According to CHGNet 0.3.0 (machine-learned potential), tetragonal Cs3Ag2Cl2Br3 (space group #139) (under uniaxial strain of +2% in the [110] direction, other dimensions fixed) has an energy relative to the unstrained cell of 1.176 meV/atom and a uniaxial stress, positive in tension of 0.466 GPa.

At the r²SCAN level, ZnIn2TiO6 (space group R3) shows an energy of formation of -2.21 eV/atom.